{"compound": "BiSb3SeTe5", "space_group": "Cm", "system": "S substituting for Se, 1 in 4", "method": "PBE+D3(BJ)", "a-axis length [angstrom]": 7.362, "unit-cell parameter b [angstrom]": 4.251, "lattice constant c [angstrom]": 19.93, "average nearest-neighbor distance at the 6-coordinate dopant site [angstrom]": 2.949, "relative variation of the volume per atom [%]": -0.455}
{"compound": "(100) Mg5ZnO6 surface", "space_group": "C2/m, monoclinic", "system": "12.7 Å film", "method": "GGA-PBEsol", "specific surface energy [J/m2]": 1.00}
{"compound": "HgTe", "space_group": "F-43m", "system": "(110) surface, 9.2 Å film", "method": "r²SCAN", "ionization energy [eV]": 5.14, "lab value": "HgTe (F-43m): ionisation energy = 5.5 eV (photoelectric threshold)"}
{"compound": "(010) In2AlP3 surface", "space_group": "Cc, monoclinic", "system": "10.5 Å film", "method": "r²SCAN", "E_vac − E_CBM [eV]": 3.68}
{"compound": "PdPt2Au2Ag", "space_group": "Amm2, orthorhombic", "method": "PET-OMat-S (machine-learned potential)", "formation energy from the elements [eV atom⁻¹]": -0.02}
{"compound": "magnesium metavanadate", "space_group": "C2/m, monoclinic", "method": "DFT-LDA", "static relative permittivity": 20.4}
{"compound": "(11-20) ordered Cd0.5Zn0.5Te surface", "space_group": "P3m1, trigonal", "system": "6.6 Å film", "method": "SevenNet-0 (machine-learned potential)", "specific surface energy [J/m2]": 0.16}
{"compound": "brookite TiO2", "space_group": "Pbca", "system": "(010) surface, 13.8 Å film", "method": "PET-MAD-S 1.6 (machine-learned potential)", "specific surface energy [J/m2]": 1.18, "lab value": "TiO2 (brookite, Pbca): mean surface energy = 1 J/m² (calorimetry)"}
{"compound": "ordered HgS0.5Se0.5", "space_group": "P3m1, trigonal", "system": "S_i[0], 36-atom cell", "method": "GGA-PBE", "maximum host-atom displacement [angstrom]": 1.130}
{"compound": "TiNbB4", "space_group": "P-3m1, trigonal", "system": "Vac_Nb[0], 54-atom cell, from the pure elements", "method": "vdW-DF-cx", "remark": "doubtful: it includes the strain energy of another functional's geometry", "defect formation enthalpy ΔH_f [eV]": 2.90}
{"compound": "(0001) lutetium surface", "space_group": "P63/mmc, hexagonal", "system": "13.4 Å film", "method": "r²SCAN+SOC", "remark": "doubtful: it includes the strain energy of another functional's geometry", "specific surface energy [J/m2]": 1.33}
{"compound": "Ga3B2As4Sb", "space_group": "R3m", "system": "(11-20) surface, 7.7 Å film", "method": "GGA-PBE", "mean nearest-neighbour (NN) spacing [angstrom]": 2.283, "distance between the top and bottom atomic planes of the slab [angstrom]": 7.568, "separation of the closest pair of atoms [angstrom]": 2.027}
{"compound": "ordered Cs0.25Rb0.75H", "space_group": "Pm-3m, cubic", "method": "GGA-PBEsol", "static relative permittivity": 9.8}
{"compound": "gallium telluride", "space_group": "R3m, rhombohedral", "system": "2D sheet, 2 layers", "method": "HSE06@PBE", "remark": "doubtful", "ionization energy [eV]": 5.14, "lab value": "GaTe (C2/m): ionisation energy = 4.95 eV"}
{"compound": "(111) bcc indium surface", "system": "8.8 Å film", "method": "GGA-PBE", "specific surface energy [J/m2]": 0.34, "lab value": "In (I4/mmm): mean surface energy = 0.63 J/m² (generally measured just below melting point)"}
{"compound": "GeSi2N4", "space_group": "P21/m", "system": "neutral N vacancy (site 4 of 4), 28-atom cell", "method": "GGA-PBE", "calculated largest spacing between adjacent energy levels near the Fermi level [eV]": 1.291, "calculated electronic gap between occupied and empty levels [eV]": 0.000}
{"compound": "ordered Si0.5Ge0.375Sn0.125", "space_group": "P3m1, trigonal", "system": "As_Ge (site 1 of 3), 1 in 12", "method": "SCAN", "near-Fermi-level density of states (DOS, window half-width ≈ 0.4 eV) [states/eV per atom]": 0.160}
{"compound": "(010) ordered Cs0.5Rb0.5 surface", "space_group": "P21/m, monoclinic", "system": "8.4 Å film", "method": "GGA-PBEsol", "mean nearest-neighbour (NN) spacing [angstrom]": 4.899, "distance between the top and bottom atomic planes of the slab [angstrom]": 4.414, "separation of the closest pair of atoms [angstrom]": 4.800}
{"compound": "AlBN2", "space_group": "P-4m2, tetragonal", "system": "Zn_Al, 1 in 8", "method": "r²SCAN", "remark": "doubtful: it includes the strain energy of another functional's geometry", "substitution energy E_sub [eV]": 4.12}
{"compound": "α-quartz GeO2", "space_group": "P3221", "system": "(0001) surface, 5.7 Å film", "method": "PBE+D3", "remark": "doubtful: it includes the strain energy of another functional's geometry", "specific surface energy [J/m2]": 1.74}
{"compound": "Al2NP", "space_group": "P3m1, trigonal", "method": "r²SCAN+rVV10", "formation energy from the elements [eV atom⁻¹]": -0.83}
{"compound": "ordered Mg0.8Cd0.2Se", "space_group": "Cm, monoclinic", "system": "Vac_Se[0] (site 1 of 5), 30-atom cell", "method": "r²SCAN+rVV10", "calculated largest spacing between adjacent energy levels near the Fermi level [eV]": 2.078, "calculated electronic gap between occupied and empty levels [eV]": 2.078}
{"compound": "(110) chalcopyrite silver gallium sulfide surface", "space_group": "I-42d, tetragonal", "system": "6.0 Å film", "method": "GGA-PBEsol", "E_vac − E_CBM [eV]": 4.32}
{"compound": "ordered ZnS0.5Se0.5", "space_group": "R3m, rhombohedral", "method": "GGA-PBE", "remark": "doubtful: it includes the strain energy of another functional's geometry", "formation energy from the elements [eV atom⁻¹]": -0.73}
{"compound": "CoF2", "space_group": "P42/mnm", "system": "(001) surface, 6.4 Å film", "method": "GGA-PBEsol", "vacuum work function [eV]": 4.90}
{"compound": "Sc2AlGaN4", "space_group": "Cm", "method": "GGA-PBE", "polycrystalline longitudinal sound velocity [km s⁻¹]": 8.654, "transverse elastic wave velocity in the polycrystal [km s⁻¹]": 5.043, "Θ_D (elastic) [K]": 762.2}
{"compound": "Janus SnSSe", "space_group": "P3m1, trigonal", "system": "2D sheet, 1 layer", "method": "PBE+D3(BJ)", "mean nearest-neighbour (NN) spacing [angstrom]": 2.641, "thickness excluding van der Waals radii [angstrom]": 3.084, "a-axis length [angstrom]": 3.745}
{"compound": "CuPt-ordered Ga0.5Al0.5As", "system": "As_i[0], 28-atom cell", "method": "GGA-PBEsol", "remark": "doubtful: the moment doesn't fit the electron count, so bands are partly filled on this k-mesh", "cell spin magnetic moment [μ_B]": 0.853, "largest local magnetic moment (spin contribution) [μ_B]": 0.102}
{"compound": "(010) ordered Ga0.5Al0.5N surface", "space_group": "Cm, monoclinic", "system": "4.7 Å film", "method": "HSE06@PBE", "calculated direct band gap [eV]": 2.895}
{"compound": "(11-20) ordered Sn0.5Ge0.5 surface", "space_group": "P63mc, hexagonal", "system": "6.5 Å film, hydrogen-capped", "method": "r²SCAN", "calculated E_g [eV]": 2.00}
{"compound": "NaLiSe", "space_group": "F-43m", "method": "PBE+D3", "remark": "doubtful: it includes the strain energy of another functional's geometry", "excess enthalpy over a mechanical mixture of Fm-3m Li2Se and Fm-3m Na2Se [meV per atom]": 68.14}
{"compound": "MgAg3", "space_group": "I4/mmm", "system": "(100) surface, 10.2 Å film", "method": "r²SCAN", "calculated E_g [eV]": 0.00}